{"compound": "periclase (magnesium monoxide)", "system": "S substituting for O (SO), in its lowest form at each charge", "method": "DD-r2SCAN", "remark": "not checked against measurements", "isotropic elastic dipole in charge state 0 (positive for lattice expansion) [eV]": 18.9}